First-principles data

## HfSiS in P4/nmm, no. 129, no spin
r2SCAN meta-GGA results
ΔE_f: -1.26 eV atom⁻¹

## Sr3Pb4Te7 in R3
r²SCAN+rVV10 results
ΔE_f: -1.14 eV atom⁻¹

## Fe2Hf5O13 in Cm, no. 8
DFT (PBE) results
ΔE_f: -2.85 eV atom⁻¹

## GdAg4In in P6_3mc, no. 186
r2SCAN meta-GGA results
ΔE_f: -0.23 eV atom⁻¹